{"formula": "product complex of the gas-phase ligand exchange Ru(C2H5)Cp(CO)2 + BCl3 → RuCpCl(CO)2 + BCl2CH2CH3", "case": "multiplicity: singlet", "xc": "ωB97X-D3(BJ)", "B–C separation for the bond created by the reaction [Å]": 1.59, "Mayer bond order of the B–C bond formed in the reaction": 1.13}